First-principles data

MgAuGa (F-43m) was studied in DFT-r2SCAN, where its formation enthalpy equals -0.43 eV/atom.
Within DFT-r2SCAN, the Mössbauer signal from 193Ir nuclei in Cr2FeIr3 intermetallic (Cmmm) is found to have a site-averaged isomer shift δIS (rel. to Ir metal) of 0.99 mm/s.
Within DFT-r2SCAN, Hf4ZrIn intermetallic (C2/m) is found to have a distance between nearest hafnium atoms of 3.03 Å, a shortest Hf–In bond length of 3.12 Å and a shortest Hf–Zr bond length of 3.13 Å.
Within DFT-r2SCAN, CaAg2Au8 (C2/m) is found to have a L* (CIELAB colour) of 87, a color coordinate a* of 2, a CIE b* of 21 and a CIELAB chroma of 21.
Co3ZnIn2 (P4/mmm) was studied in DFT-r2SCAN, where its mean Co Bader volume equals 13.5 Å^3, its mean Zn Bader volume equals 12.5 Å^3 and its mean In Bader volume equals 16.3 Å^3.
La2PtAu3 intermetallic (Pmm2) was studied in DFT-r2SCAN, where its L* (CIELAB colour) equals 68, its color coordinate a* equals 9, its CIE b* equals -5 and its CIELAB chroma equals 11.
Within DFT-r2SCAN, CaCu5Ga7 intermetallic (Imm2) is found to have a formation enthalpy of -0.22 eV/atom.
francium silver bismuth bromide (Fr2AgBiBr6) (Fm-3m) was studied in r²SCAN shifted to the HSE06 gap with spin–orbit coupling, where its coefficient of direct absorption for 589 nm light equals 0.00 per μm and its theoretical maximum power conversion efficiency of a 0.5 μm thick solar cell from direct absorption equals 9.5 %.
Fr2LiYbI6 (Fm-3m) was studied in r²SCAN+rVV10, where its electronic density of states at the Fermi level N(EF) equals 0.66 per eV per atom.
Y2ScSn2 intermetallic (P4/mbm) was studied in DFT-r2SCAN, where its ρλ along the worst axis equals 52.8 ×10⁻¹⁶ Ω m² and its current spin polarization equals 9 %.
MgCu4Al intermetallic (F-43m) was studied in DFT-r2SCAN, where its C11 equals 161 GPa, its C12 equals 105 GPa and its C44 equals 52.0 GPa.
Ag2MgGeS4 (I-4) was studied in DFT-r2SCAN, where its hole effective mass in the ab plane equals 1.9 m_e and its mh* along c equals 2.2 m_e.
thallium gallium fluoride (TlGa2F9) (P321) was studied in DFT-r2SCAN, where its ⟨q_Bader⟩(Tl) equals 2.03 e, its ⟨q_Bader⟩(Ga) equals 2.24 e and its ⟨q_Bader⟩(F) equals -0.72 e.
Within DFT-r2SCAN, cesium gold bromide (Cs5Au4Br) (Immm) is found to have an EFG Vzz (Br) of -0.109 ×10²¹ V/m², a Br-site field-gradient asymmetry parameter of 0.49, a modulus of the bromine nuclear quadrupole coupling e²Qq/h of 0.815 MHz and a highest NQR transition frequency for Br of 0.423 MHz.
Within DFT-r2SCAN, Hf2MoZn intermetallic (P4/mmm) is found to have a bare Drude plasma energy of 4.85 eV, a smallest eigenvalue of the unscreened plasma frequency tensor of 4.16 eV, a first (lowest) plasmon energy of 18.62 eV, a solar absorptance of an opaque sample of 45 %, a visible light transmission (VLT) through a 10 nm film of 28 % and a hyperbolic bandwidth of 0.00 eV.
Within DFT-r2SCAN, FeNiPd intermetallic (I4mm) is found to have a shear modulus μ of 66.8 GPa, a Young's modulus E of 179 GPa, a transverse contraction ratio of 0.34, a crystallographic density Dx of 9.70 g/cc, a bulk modulus of 188 GPa and an AU of 1.0.
strontium iron rhodium oxide (Sr3FeRhO6) (R-3c) was studied in r²SCAN+U, where its effective DOS Nv (T = 300 K) equals 8.9e+19 per cm³, its energy separation to the next valence band of the same spin equals 0.05 eV and its absolute energy difference between the majority- and minority-spin VBMs equals 0.05 eV.
MnFe7 intermetallic (Im-3m) was studied in DFT-r2SCAN, where its Mn atomic magnetic moment μ(Mn) equals 3.40 Bohr magnetons.
Pd2Au3 intermetallic (Cmcm) was studied in DFT-r2SCAN, where its volume-normalised absorption cross-section of a small spherical particle in water over 400–700 nm equals 19 μm²/μm³ and its volume-normalised absorption cross-section of a small spherical particle in water over 700–1350 nm equals 5.0 μm²/μm³.
MnN2F2 (C2/m) was studied in r²SCAN+rVV10, where its theoretical Eg equals 2.86 eV.
Within DFT-r2SCAN, CaNb2O3(PO4)2 (C2/c) is found to have a C46 of 13.3 GPa.
Y2Al intermetallic (Cmcm) was studied in DFT-r2SCAN, where its R(450 nm) equals 56 %, its R(550 nm) equals 58 %, its R(633 nm) equals 55 % and its R(650 nm) equals 54 %.
Within DFT-r2SCAN, cobalt beryllium germanide (Co3Be2Ge) (P-3m1) is found to have a R(450 nm) of 52 %, a R(550 nm) of 53 %, a R(633 nm) of 57 % and a R(650 nm) of 57 %.
InSnF7 (P21/c) was studied in DFT-r2SCAN, where its bulk modulus equals 55.2 GPa.